| crystal | symmetry | system | functional | remark | result |
|---|---|---|---|---|---|
| Zr₃W₃Al₂C₄ | No. 156 | Ta on the Zr site (site 2 of 3), 1 in 12 | HSE06 | doubtful: it includes the strain energy of another functional's geometry | energy of substitution 0.23 eV |
| Al₃Ga₃P₅As | No. 1 | - | SCAN+rVV10 | doubtful: it includes the strain energy of another functional's geometry | E_f -0.57 eV atom⁻¹ |